Calculated properties

| compound | space group | system | theory | remark | result |
|---|---|---|---|---|---|
| Zr3TiN | No. 12 | (11-1)-oriented surface, terminated by Zr over Zr2Ti | r2SCAN | - | electron work function 4.06 eV |
| ZnAs2 (zinc diarsenide) | No. 96 | oxygen at the arsenic position (O(As)), Wyck. 8b, frac. coords. 0.0 0.98 0.87 | r²SCAN with HSE06 band edges | - | number of unpaired electrons in the +1 charge state 0.00; number of unpaired electrons in the 0 charge state 1; number of unpaired electrons in the -1 charge state 0.00 |
| wurtzite-stannite Ag2HgSnSe4 | - | fluorine at the selenium position (F(Se)), Wyck. 4b, frac. coords. 0.26 0.16 0.37 | HSE06 | - | transition level ε(+/0) measured from the VBM 0.48 eV; transition level ε(+/0) measured down from the CBM 0.00 eV |
| BaYAuTeSe2 | No. 63 | (010)-oriented surface, terminated by Ba over 2 Se | r²SCAN+rVV10 | - | calculated surface gap 0.72 eV |
| Nb2PS10 | No. 18 | arsenic at the sulfur position (As(S)), multiplicity 4, Wyckoff letter c, fractional position 0.17, 0.11, 0.6 | r²SCAN+rVV10 with HSE06 band edges | - | zero-phonon energy for hole capture at a centre of charge -1 1.23 eV; reorganisation energy λ for hole capture by a centre of charge -1 0.24 eV; average vibrational quantum for hole capture by a center of charge -1 34 meV; lower limit of the Huang-Rhys parameter for hole capture at q = -1 7.3; classical hole capture barrier (q = -1) 0.99 eV; luminescence peak if a centre of charge -1 captures a hole radiatively 0.98 eV |
| GaP (gallium monophosphide) | - | gallium-vacancy-assisted migration of gallium-site tin, charge state -2 | HSE06 | - | migration barrier in all three dimensions 2.30 eV; highest transition-state energy among solute hops 1.89 eV |
| LuCr4Al8 | No. 139 | (100)-oriented surface, terminated by LuAl4 over Al | r2SCAN | - | electron work function 4.37 eV |
| Ge2TeSe | No. 6 | fluorine at the tellurium position (F(Te)), defect formation energy minimized over growth conditions | r²SCAN+rVV10 with HSE06 band edges | further charges may be stable | energy of defect formation with the Fermi level at the gap centre 1.24 eV |
| Co7NiSi16 | No. 225 | single gallium impurity atom | r2SCAN | it replaces Si; with a chemical potential of -0.25 eV for the replaced atom | solution energy referenced to the solute's elemental chemical potential 0.40 eV |
| (ScxIn1−x)2Ge2O7 (x = 0.1) | No. 12 | random substitutional alloy | r2SCAN | - | avg. NN spacing (Sc–O) 2.12 Å; avg. NN spacing (In–O) 2.18 Å |
| GdY15O24 | No. 5 | (110)-oriented surface, terminated by YO2 over Y2O2, YO2 and Y, from the bulk band edges | r2SCAN | - | EA 0.68 eV |
| NbRh | No. 51 | (001)-oriented surface, terminated by Rh over 2 Nb | r2SCAN | - | perpendicular relaxation of the outermost rhodium atoms away from the slab's central plane -0.17 Å |
| garnet-type Ca3Zn3Te2O12 | - | antimony at the tellurium position (Sb(Te)), defect formation energy minimized over growth conditions | r²SCAN with HSE06 band edges | further charges may be stable | defect formation energy of the +1 charge state for EF at the valence band edge 1.67 eV; defect formation energy of the 0 charge state for EF at the valence band edge 1.43 eV; defect formation energy of the -1 charge state for EF at the valence band edge 2.62 eV |
| Pb3ZrTi2O9 | No. 8 | zirconium-on-titanium antisite defect (Zr(Ti)), 2a (0.31, 0, 0.82), allowed μi giving the lowest defect ΔHf | r²SCAN with HSE06 band edges | - | energy of defect formation with the Fermi level at the gap centre 0.17 eV |
| Mg2B2O5 (dimagnesium diborate) | No. 2 | (10-1)-oriented surface, terminated by O over Mg, from the bulk band edges | HSE06 | - | ionization potential 7.48 eV |
| SrB2S4 | P21/c | Cl on S's site, site 4e at 0.27 0.01 0.86 | r²SCAN with HSE06 band edges | further charges may be stable | transition level ε(+/−) measured from the VBM 2.06 eV; transition level ε(+/−) measured down from the CBM 1.76 eV |
| MnPdO4 | No. 12 | (100)-oriented surface, terminated by 2 O over MnPd, from the bulk band edges | r²SCAN+U+rVV10 | - | EA 6.50 eV |
| AgCuZnSnTe4 | No. 82 | nitrogen at the tellurium position (N(Te)), defect formation energy minimized over growth conditions | r²SCAN+rVV10 with HSE06 band edges | - | defect formation energy of the 0 charge state for EF at the valence band edge 3.46 eV; defect formation energy of the -1 charge state for EF at the valence band edge 3.52 eV |
| Sb2Te2S | R-3m | F on S's site, in the growth that favours it most | r²SCAN+rVV10 with HSE06 band edges | - | energy of defect formation with the Fermi level at the gap centre 0.78 eV |
| Ruddlesden-Popper SrLa2Al2O7 | No. 139 | yttrium at the strontium position (Y(Sr)) | HSE06 | further charges may be stable | transition level ε(+/0) measured from the VBM 4.35 eV; transition level ε(+/0) measured down from the CBM 0.02 eV |
| AgHg2BS4 | No. 31 | beryllium at the boron position (Be(B)) | r²SCAN with HSE06 band edges | - | transition level ε(+/−) measured from the VBM 0.40 eV; transition level ε(+/−) measured down from the CBM 1.24 eV |
| ullmannite-type IrSbS | - | (110)-oriented surface, terminated by S over Ir, from the bulk band edges | r2SCAN | - | ionization potential 5.54 eV |
| beta-MgMoO4 | C2/m | O vacancy, site 8j at 0.14 0.36 0.61 | r²SCAN with HSE06 band edges | - | number of unpaired electrons in the +2 charge state 0.00; number of unpaired electrons in the +1 charge state 1; number of unpaired electrons in the 0 charge state 0.00 |
| Ti(CO3)2 (titanium(IV) carbonate) | No. 14 | (010)-oriented surface, terminated by 2 O over C, from the bulk band edges | HSE06 | - | ionization potential 9.64 eV |